Simulation summary

We ran DFT (r2SCAN) on a (0 1 0)-oriented surface of IrSiTa (Pnma) (thickness t = 3.8 Å) (remark: doubtful: it includes the strain energy of another functional's geometry) and found that its surface energy is 2.7 J/m2.
When N substituting for O (3-fold site) in Zr2HfGeO8 (I-4) (1 in 16) is calculated with revTPSS, the net spin moment of the cell is 1 μB and the largest spin moment on one atom is 0.509 μB.
When a two-dimensional crystal of InS (R3m) (1 monolayer) is calculated with LAK, the ionization energy is 6.8 eV.
When CdCo4MgO8 (F-43m) is calculated with DFT (PBE), the volume is 10 Å³/atom.
When a B-on-C substitution (B(C)) in rock-salt CHf (1 out of 16) is calculated with DFT-LDA, the density of states within about 0.4 eV of the Fermi level is 0.163 states/eV per atom.
We ran DFT (r2SCAN) on a (1 1 0)-oriented surface of β-CSi (7.7 Å film with H-terminated surfaces) and found that its electron affinity is 2.8 eV.
We ran PBE+D3(BJ) on a sheet of LuLaTe6 (Amm2) (2 layers) and found that its cleavage energy is 0.4 J/m2.
We ran DFT (PBE) on HfN8Zr7 (C2/m) and found that its density of states within about 0.4 eV of the Fermi level is 0.350 states/eV per atom.
When WSeTe (Pm) is calculated with PBE+D3(BJ), the volume is 22 Å³/atom.
We ran PBEsol0 on a neutral Al-on-Ga antisite defect (Al(Ga)) (site 1 of 2) in Al3As5Ga2 (P1) (supercell size: 30 atoms) and found that its calculated widest gap near the Fermi level is 2.620 eV and its calculated gap between filled and empty levels is 2.620 eV.
When the (10-10) surface of Mn3FeTe4 (P-3m1) (7.1 Å film) is calculated with optB88-vdW, the net moment is 1.6 μB/atom.
When a two-dimensional crystal of PtS2 (P-3m1) (4 monolayers) is calculated with PBE+D3(BJ), the ionization energy is 5.3 eV.